[HISS] interstitial C near the interface of SiO2 on the polar faces of 4H-SiC (model 3), 5.4 Å into the 4H-SiC from interface 2, the C face, (000-1), of 4H-SiC against SiO2, bonded to 1 C + 2 Si at charge +2, bonded to 4 Si at charge -2 (remark: one site in one model; shallow levels aren't counted; the defect moves or rebonds away from this site; its depth differs with its charge): stable charge state at the VBM of 4H-SiC = 2 e, thermodynamically stable charge state with the Fermi level at the 4H-SiC CBM = -2 e
[TASK] oxygen vacancy with H added, close to the interface between Al2O3 and 4H-SiC(0001), 0.8 Å into the amorphous Al2O3 from interface 1, the Si face, (0001), of 4H-SiC against Al2O3 (remark: one site in one model; shallow levels aren't counted; includes a wider rearrangement of the stack): stable charge state at the VBM of 4H-SiC = 1 e, thermodynamically stable charge state with the Fermi level at the 4H-SiC CBM = -1 e